Calculated properties

YScO3 (Cm, #8)
functional: DFT-r2SCAN
mean distance from Sc to its 4 nearest neighbours: 2.107 Å

Sc2AlIn3N6 (Cm)
functional: DFT-PBEsol
mean distance from Sc to its 4 nearest neighbours: 2.106 Å
mean distance from Al to its 4 nearest neighbours: 1.930 Å